DFT results

| Compound | Symmetry | Theory | B0 [GPa] |
|---|---|---|---|
| Heusler Co₂TaGa | - | r2SCAN | 219 |
| Ru₉Rh₆PdAu₈ | P31m | r2SCAN | 220 |
| Ba₂Ru₂Cu₄P₅ | I4mm | r2SCAN | 84 |
| LiNi₂Si₄ | R-3m | r2SCAN | 70 |
| Ca₂Zr₃Ge₄ | P2₁/c | PBEsol | 92 |
| LaAlN₂ | P3₁21 | r2SCAN | 150 |
| K₂BiTeS | P-1 | r2SCAN+rVV10 | 14 |
| Li6MgTe4 | Fd-3m | r2SCAN+rVV10 | 25 |
| K2NaSrCaY3Mn4O16 | P-1 | r2SCAN | 118 |
| Mg₂Ti₃O₂N₃ | I4/mmm | r2SCAN | 230 |
| Ba₃Si₂O₇ | R-3c | r2SCAN | 50 |
| K₁₁Zn₈InF₂₈ | C2/m | r2SCAN+rVV10 | 67 |